anti-CdI2-type Ti2O (P-3m1) by DFT (PBEsol) => ρ_calc 5.20 g/cc, signed distance to the hull of all other phases (positive above) 40 meV per atom, DOS at EF 0.35 per eV per atom; vs lab value: density 5 g/cm³ (hexagonal, X-ray density)
Ta2N (P-31m) by r2SCAN meta-GGA => ρ_calc 15.68 g/cc, signed distance to the hull of all other phases (positive above) -107 meV per atom, cohesive energy 7.89 eV per atom, DOS at EF 0.29 per eV per atom; vs lab value: Ta2N (P63/mmc): cohesive energy 7.98 eV per atom (atomization enthalpy at 298 K, thermochemical cycle); Ta2N (hexagonal): density 15.8 g/cm³
Mg4Ag3Zn (R-3m) by r2SCAN meta-GGA => ρ_calc 5.65 g/cc, signed distance to the hull of all other phases (positive above) 16 meV per atom, cohesive energy 2.29 eV per atom, DOS at EF 0.26 per eV per atom
GdMo16O44 (R-3, no. 148) by r2SCAN meta-GGA => ρ_calc 4.26 g/cc, signed distance to the hull of all other phases (positive above) -5 meV per atom, cohesive energy 5.79 eV per atom, DOS at EF 0.16 per eV per atom
Y4TeSe3 (P63/mmc) by r2SCAN+rVV10 => ρ_calc 6.00 g/cc, signed distance to the hull of all other phases (positive above) 5 meV per atom, cohesive energy 5.44 eV per atom, DOS at EF 0.37 per eV per atom
Y7Pd8PtBi8 (R3m, no. 160) by r2SCAN meta-GGA => ρ_calc 9.29 g/cc, signed distance to the hull of all other phases (positive above) 92 meV per atom, cohesive energy 4.44 eV per atom, DOS at EF 0.26 per eV per atom
Hg2Cd2ZnTe5 (C2, no. 5) by r2SCAN+rVV10 => ρ_calc 6.65 g/cc, signed distance to the hull of all other phases (positive above) 5 meV per atom, cohesive energy 2.21 eV per atom
magnesium iodate (P3, no. 143) by r2SCAN+rVV10 => ρ_calc 4.96 g/cc, signed distance to the hull of all other phases (positive above) 18 meV per atom, cohesive energy 3.44 eV per atom
In2SiTe4 (I-4, no. 82) by r2SCAN+rVV10 => ρ_calc 5.10 g/cc, signed distance to the hull of all other phases (positive above) 248 meV per atom, cohesive energy 2.97 eV per atom
GaSiO3 (P-31m) by DFT (PBEsol) => ρ_calc 4.22 g/cc, signed distance to the hull of all other phases (positive above) 11 meV per atom
TiGe2O6 (P42/mnm, no. 136) by r2SCAN meta-GGA => ρ_calc 5.50 g/cc, signed distance to the hull of all other phases (positive above) 34 meV per atom, cohesive energy 5.56 eV per atom
ScPdGe (P-62m, no. 189) by r2SCAN meta-GGA => ρ_calc 7.25 g/cc, signed distance to the hull of all other phases (positive above) -59 meV per atom, cohesive energy 4.98 eV per atom, DOS at EF 0.59 per eV per atom